Boltzmann equation in the hybrid HSE06 predicts that tetragonal perovskite PbVO3 has a coherence fraction κC/κL at 300 K (HSE06, BTE) of 1.58 % and a mean relative phonon linewidth at 300 K (BTE, HSE06) of 1.91 %.

Boltzmann equation in the hybrid HSE06 predicts that In2SnS (space group I-42d) has a coherence fraction κC/κL at 300 K (HSE06, BTE) of 3.00 %, an anisotropy factor κ_lat(max)/κ_lat(min) at T = 300 K from the BTE with the HSE06 hybrid functional of 1.13, a lattice thermal conductivity along the least conductive direction at 300 K (BTE, HSE06) of 3.51 W/(m K), a mean relative phonon linewidth at 300 K (BTE, HSE06) of 2.10 % and a directionally averaged HSE06 κL at 300 K of 3.8 W/(m K).

Boltzmann equation in the hybrid HSE06 gives Li2HfO3 (space group Cmmm) a coherence fraction κC/κL at 300 K (HSE06, BTE) of 3.05 %, an anisotropy factor κ_lat(max)/κ_lat(min) at T = 300 K from the BTE with the HSE06 hybrid functional of 3.33, a lattice thermal conductivity along the least conductive direction at 300 K (BTE, HSE06) of 5.35 W/(m K), a mean relative phonon linewidth at 300 K (BTE, HSE06) of 5.03 % and a directionally averaged HSE06 κL at 300 K of 12.75 W/(m K).

Boltzmann equation in the hybrid HSE06 predicts that CdAl4As4Se (space group R3m) has a coherence fraction κC/κL at 300 K (HSE06, BTE) of 0.56 %, an anisotropy factor κ_lat(max)/κ_lat(min) at T = 300 K from the BTE with the HSE06 hybrid functional of 3.73, a lattice thermal conductivity along the least conductive direction at 300 K (BTE, HSE06) of 5.84 W/(m K), a mean relative phonon linewidth at 300 K (BTE, HSE06) of 0.57 %, a direction-averaged lattice thermal conductivity κ_lat at 300 K from the HSE06 phonon BTE of 16.47 W/(m K) and an orientation-averaged phonon thermal conductivity at 300 K for a crystallite size of 20 nm, calculated with the HSE06 hybrid functional of 4.04 W/(m K).

Measurements on Al0.5Ga0.5As (alloy, F-43m) find a thermal conductivity of 11 W/(m K) (alloy). Boltzmann equation in the hybrid HSE06 predicts that CuPt-ordered GaAlAs2 (space group R3m) has a coherence fraction κC/κL at 300 K (HSE06, BTE) of 0.00 %, an anisotropy factor κ_lat(max)/κ_lat(min) at T = 300 K from the BTE with the HSE06 hybrid functional of 1.18, a lattice thermal conductivity along the least conductive direction at 300 K (BTE, HSE06) of 39.24 W/(m K), a mean relative phonon linewidth at 300 K (BTE, HSE06) of 0.30 % and a directionally averaged HSE06 κL at 300 K of 44.0 W/(m K).

Boltzmann equation in the hybrid HSE06 predicts that Cu2BeGeS4 (space group I-42m) has a coherence fraction κC/κL at 300 K (HSE06, BTE) of 1.79 %, an anisotropy factor κ_lat(max)/κ_lat(min) at T = 300 K from the BTE with the HSE06 hybrid functional of 1.09, a lattice thermal conductivity along the least conductive direction at 300 K (BTE, HSE06) of 8.12 W/(m K), a mean relative phonon linewidth at 300 K (BTE, HSE06) of 2.25 % and a directionally averaged HSE06 κL at 300 K of 8.59 W/(m K).

Boltzmann equation in the hybrid HSE06 predicts that Zn2SnGeN4 (space group Pmn21) has a coherence fraction κC/κL at 300 K (HSE06, BTE) of 0.40 %, an anisotropy factor κ_lat(max)/κ_lat(min) at T = 300 K from the BTE with the HSE06 hybrid functional of 1.19, a lattice thermal conductivity along the least conductive direction at 300 K (BTE, HSE06) of 41.26 W/(m K), a mean relative phonon linewidth at 300 K (BTE, HSE06) of 0.58 % and a directionally averaged HSE06 κL at 300 K of 46.5 W/(m K).

Boltzmann equation in the hybrid HSE06 predicts that Sc3MoO6 (space group R-3) has a coherence fraction κC/κL at 300 K (HSE06, BTE) of 4.96 % and a mean relative phonon linewidth at 300 K (BTE, HSE06) of 1.26 %.